Computed values

At the r²SCAN+rVV10 level, HfMnSe5Sr2 [Cmc2_1, orthorhombic] shows a mean phonon frequency ⟨ω⟩ for Sr atoms of 107 cm-1, a mean phonon frequency ⟨ω⟩ for Mn atoms of 167 cm-1, a mean phonon frequency ⟨ω⟩ for Hf atoms of 99 cm-1 and a mean phonon frequency ⟨ω⟩ for Se atoms of 139 cm-1. At the DFT-r2SCAN level, P4Ru6Sc [P-6m2, hexagonal] shows a temperature coefficient of resistivity at room temperature of 0.38 % per K, a 77 K resistivity of 6.4 μΩ·cm, a resistivity of a 8 nm nanowire along the most favorable of the three axes at room temperature of 33 μΩ·cm, a current-weighted carrier mean free path ℓ (300 K) of 4.9 nm, a Drude momentum relaxation time at room temperature of 11 fs and a κ_e (Wiedemann–Franz, 300 K) of 15 W/(m·K). According to DFT-r2SCAN, KNbS2 [P6_3/mmc, hexagonal] (at T = 600 K) has a cubic force at classical thermal amplitudes (% of harmonic) of 21, a percentage contribution of four-phonon processes to the scattering of heat-carrying phonons of 16 and an off-diagonal contribution to lattice thermal conductivity in percent of 2. At the r²SCAN and r²SCAN+rVV10 level, AlScSe3 [Ama2, orthorhombic] shows a highest linear electro-optical (Pockels) coefficient of 2.62 pm/V, a (n³r)_max of 44.1 pm/V and a largest n³r divided by the dielectric constant along the field of 3.67 pm/V. At the DFT-r2SCAN level, CdSSe4Zn4 [Imm2, orthorhombic] shows a static dielectric constant ε_0 of 9.5. At the HSE06 + SOC level, Bi4GeSe7 [P-3m1, trigonal] shows an intrinsic Seebeck coefficient at room temperature with DOS scattering of -216 μV/K, an intrinsic Seebeck coefficient at 600 K with DOS scattering of -170 μV/K and an intrinsic Seebeck coefficient at 900 K with DOS scattering of -140 μV/K. According to DFT-r2SCAN, O25Ta9V [I-4, tetragonal] has a vibrational free energy at 50 K of 70 meV/atom, a vibrational free energy at 100 K of 68 meV/atom, a vibrational free energy at 200 K of 59 meV/atom, a vibrational free energy at 298 K of 42 meV/atom, a vibrational free energy at 600 K of -45 meV/atom and a vibrational free energy at 1000 K of -215 meV/atom. At the r²SCAN+U level, Ca3Ni3O8Pd [R-3m, rhombohedral] (at T = 300 K) shows a wavenumber below which vibrational modes carry 50% of the heat current of 78 cm-1 and a wavenumber below which vibrational modes carry 90% of the heat current of 188 cm-1. According to r²SCAN+rVV10, BaMg5Bi4 [P-3m1] (at 300 K) has a median MFP of heat-carrying phonons of 8.7 nm, a median velocity of the phonons responsible for heat conduction of 1.4 km/s and a κ-weighted median phonon relaxation time of 6.6 ps. At the r²SCAN+rVV10 and r²SCAN level, ordered MgTe0.5S0.5 [R3m, rhombohedral] shows an elastic stiffness C11 of 73.8 GPa, an elastic stiffness C12 of 34.0 GPa, an elastic stiffness C13 of 30.4 GPa, an elastic stiffness C33 of 82.6 GPa, an elastic stiffness C44 of 13.1 GPa and an elastic stiffness C14 of -6.8 GPa. At the r²SCAN + SOC level, KSb2 [C2/m, monoclinic] (remark: The undoped crystal's own electrons and holes change the coefficient by 10 μV/K or more up to 10¹⁹ per cm³ at 600 K and up to 10²⁰ at 900 K, and the second set's often at heavier doping and lower temperature too. Those values, of which some even have their sign reversed, hang on the gap, and on giving electrons and holes the same relaxation time. r2SCAN usually makes a gap too narrow. HSE06 gives these bands a gap of 0.64 eV) shows an intrinsic Seebeck coefficient at room temperature with DOS scattering of -748 μV/K, an intrinsic Seebeck coefficient at 600 K with DOS scattering of -374 μV/K and an intrinsic Seebeck coefficient at 900 K with DOS scattering of -249 μV/K. According to DFT-r2SCAN, alpha-Cs2MoO4 [Pnma] has an ω_max of 908 cm-1, an ω_LO,max at Γ of 908 cm-1, a mean vibrational frequency of 279 cm-1, a Debye temperature from the mean phonon frequency of 534 K, a largest frequency gap in the phonon band structure of 482 cm-1 and a ZPE of 51.8 meV/atom. According to DFT-r2SCAN, MgZrTeO6 [P-31c] (at 300 K) has a phonon thermal conductivity of 4.3 W/(m·K), an isotopically pure κ_ph of 4.3 W/(m·K), a κ_L at 100 nm grain size of 3.3 W/(m·K), a lattice thermal diffusivity of 1.7 mm²/s, a volumetric heat capacity at constant volume of 2.55 MJ/(m³ K) and an anharmonic phonon linewidth as a percentage of phonon frequency (weighted by heat capacity) of 2.5. At the HSE06 + SOC level, electrons in Mg2SnS4 [Pnma] shows a S (900 K, doping 1e+18 cm⁻³) of -677 μV/K, a S (900 K, doping 1e+19 cm⁻³) of -479 μV/K, a S (900 K, doping 1e+20 cm⁻³) of -284 μV/K and a S (900 K, doping 1e+21 cm⁻³) of -99 μV/K. At the r²SCAN+rVV10 level, AsGeS [Pnna, orthorhombic] shows a vibrational free energy at 50 K of 37 meV/atom, a vibrational free energy at 100 K of 33 meV/atom, a vibrational free energy at 200 K of 16 meV/atom, a vibrational free energy at 298 K of -12 meV/atom, a vibrational free energy at 600 K of -139 meV/atom and a vibrational free energy at 1000 K of -366 meV/atom. According to r²SCAN+rVV10, I2O7Ti [Cmc2_1, orthorhombic] has a root-mean-square displacement of Ti along one axis at 0 K of 0.040 Å, a root-mean-square displacement of I along one axis at 0 K of 0.035 Å and a root-mean-square displacement of O along one axis at 0 K of 0.063 Å.